Calculated properties

r2SCAN+rVV10 gives the reaction Hf(NMe2)4 → C8H23HfN4* + H* (by C-H scission; Hf(NMe2)4 = tetrakis(dimethylamido)hafnium) at a full inhibitor layer of pyrrole (bound by pyrrole → C4H4N* + ½ H2; 4.7 per nm²), less one molecule per cell, on clean W(110) surface (1.48 nm² cell) a partial charge of the reacting W atom at the transition state from Bader analysis of 0.20 e, a partial charge of the reacting C atom at the transition state from Bader analysis of 0.35 e and a partial charge of the reacting H atom at the transition state from Bader analysis of -0.30 e.